| formula | case | method | remark | result |
|---|---|---|---|---|
| Al-doped antipolar orthorhombic Pbca HfO₂ with 6.25% Al on the cation sites and 1.56% charge-compensating O vacancies on the O sites | film constrained in plane to the (111) net of the polar phase, biaxially strained by -2%, own lowest-energy orientation, alloy modeled by one Hf₃₀Al₂O₆₃ SQS | r²SCAN+rVV10 | - | Q_Bader(Al), mean 2.60 e; Q_Bader(Hf), mean 2.72 e; Q_Bader(O), mean -1.38 e |
| layered hexagonal (held flat) AlN with Ca on 16.7% of the cation sites and Ta on 8.33% of the cation sites | stress-free, one quasi-random Al36Ca8Ta4N48 cell | r²SCAN+rVV10 | - | Q_Bader(Al), mean 2.50 e; Q_Bader(Ca), mean 1.40 e; Q_Bader(Ta), mean 2.53 e; Q_Bader(N), mean -2.32 e |
| zinc-blende-type Al₀.₇₅Sc₀.₂₅N alloyed with La at a cation fraction of 8.33% | stress-free, Al₃₂Sc₁₂La₄N₄₈ SQS supercell, one configuration | r²SCAN+rVV10 | - | Q_Bader(Al), mean 2.48 e; Q_Bader(Sc), mean 1.86 e; Q_Bader(La), mean 1.78 e; Q_Bader(N), mean -2.27 e |
| Gd-doped wurtzite AlN with Gd on 16.7% of cation sites | (0001) film, -3% biaxial strain, one Al₄₀Gd₈N₄₈ SQS | r²SCAN+rVV10 | - | Q_Bader(Al), mean 2.49 e; Q_Bader(Gd), mean 1.85 e; Q_Bader(N), mean -2.39 e |
| zinc blende AlN with Cr on 4.17% of the cation sites | stress-free, one quasi-random Al46Cr2N48 cell | r²SCAN+rVV10 | - | Q_Bader(Al), mean 2.49 e; Q_Bader(Cr), mean 1.57 e; Q_Bader(N), mean -2.45 e |
| scandium-doped AlN, hexagonal BN-like polymorph with planarity enforced, 16.7% cation-site doping | lattice-matched in plane to wurtzite (0001), biaxially strained by +2%, one SQS supercell (Al₄₀Sc₈N₄₈) | r²SCAN+rVV10 | - | Q_Bader(Al), mean 2.52 e; Q_Bader(Sc), mean 1.86 e; Q_Bader(N), mean -2.41 e |
| wurtzite AlN with 16.7% Zn and 16.7% Hf on the cation sublattice | (0001) film, +2% biaxial strain, one Al₃₂Zn₈Hf₈N₄₈ SQS | r²SCAN+rVV10 | - | Q_Bader(Al), mean 2.49 e; Q_Bader(Zn), mean 1.09 e; Q_Bader(Hf), mean 2.35 e; Q_Bader(N), mean -2.24 e |
| zirconium-doped wurtzite Al₀.₇₅Sc₀.₂₅N (18.8% of the cation sites) with 6.25% compensating cation vacancies | stress-free, Al₂₄Sc₁₂Zr₉N₄₈ SQS supercell, one configuration | r²SCAN+rVV10 | - | Q_Bader(Al), mean 2.49 e; Q_Bader(Zr), mean 2.32 e; Q_Bader(Sc), mean 1.89 e; Q_Bader(N), mean -2.16 e |
| lutetium-doped AlN, hexagonal BN-like polymorph with planarity enforced, 41.7% cation-site doping | stress-free, Al₂₈Lu₂₀N₄₈ SQS supercell, one configuration | r²SCAN+rVV10 | - | Q_Bader(Al), mean 2.49 e; Q_Bader(Lu), mean 1.93 e; Q_Bader(N), mean -2.26 e |
| P6_3mc AlN | (0001) growth plane, +1% biaxial strain | r²SCAN+rVV10 | - | Q_Bader(Al), mean 2.50 e; Q_Bader(N), mean -2.50 e |
| wurtzite Al0.75Sc0.25N with B on 8.33% of the cation sites | (0001) film at +2% biaxial strain, one quasi-random Al32Sc12B4N48 cell | r²SCAN+rVV10 | - | Q_Bader(Al), mean 2.49 e; Q_Bader(B), mean 2.25 e; Q_Bader(Sc), mean 1.89 e; Q_Bader(N), mean -2.32 e |
| zinc blende AlN with Y on 4.17% of the cation sites | stress-free, one quasi-random Al46Y2N48 cell | r²SCAN+rVV10 | - | Q_Bader(Al), mean 2.49 e; Q_Bader(Y), mean 1.95 e; Q_Bader(N), mean -2.47 e |
| P42/nmc Hf₀.₅Zr₀.₅O₂ containing 6.25 cation% Al, 6.25 cation% Gd and compensating vacancies on 3.12% of O sites | stress-free, Hf₁₄Zr₁₄Al₂Gd₂O₆₂ SQS supercell, one configuration | r²SCAN+rVV10 | the tetragonal cell is distorted, and is tetragonal only on average | Q_Bader(Al), mean 2.58 e; Q_Bader(Hf), mean 2.73 e; Q_Bader(Zr), mean 2.69 e; Q_Bader(Gd), mean 2.22 e; Q_Bader(O), mean -1.38 e |
| Be/O co-substituted zinc-blende AlN with cation-site Be and anion-site O fractions of 4.17% and 4.17% respectively | stress-free, Al₄₆Be₂N₄₆O₂ SQS supercell, one configuration | r²SCAN+rVV10 | - | Q_Bader(Al), mean 2.50 e; Q_Bader(Be), mean 1.73 e; Q_Bader(N), mean -2.49 e; Q_Bader(O), mean -1.76 e |
| La-doped wurtzite Al₀.₇₅Sc₀.₂₅N with La on 16.7% of cation sites | (0001) film, -1% biaxial strain, one Al₂₈Sc₁₂La₈N₄₈ SQS | r²SCAN+rVV10 | - | Q_Bader(Al), mean 2.48 e; Q_Bader(La), mean 1.79 e; Q_Bader(Sc), mean 1.88 e; Q_Bader(N), mean -2.21 e |
| antipolar orthorhombic (Pbca) HfO2 with Al on 3.12% of the cation sites and F on 1.56% of the anion sites | stress-free, one quasi-random Hf31AlO63F cell | r²SCAN+rVV10 | - | Q_Bader(Al), mean 2.60 e; Q_Bader(Hf), mean 2.73 e; Q_Bader(O), mean -1.37 e; Q_Bader(F), mean -0.83 e |